Simulation summary

compound & symmetry & case & theory & remark & highest phonon wavenumber at q = 0 (without LO–TO splitting) [cm^-1] \\
\hline
Co1 Pt1 Se4 & P2/m, No. 10 & -1.5% strain applied along the [010] axis & rVV10 & without LO-TO splitting & 255 \\